First-principles data

one F atom replacing one O atom in a-InGaZnO4 at a reduced density of 5.53 g/cm³, charge -1, as a fluoride ion, with two electrons trapped near it, with F bonded to Ga at 1.92 Å, In at 2.20 Å, In at 2.39 Å | r²SCAN (remark: a learned potential made the glass) | highest harmonic wavenumber of the defect's atoms, with the host held 425 cm-1 | Bader charge of that F -0.80 e